* SiCl2F2 adsorbed on the Co/Si termination of CoSi2(110): rev-vdW-DF2 F-Si bond length within the adsorbate 1.58 Å, longest Si-Cl bond length within the adsorbate 2.03 Å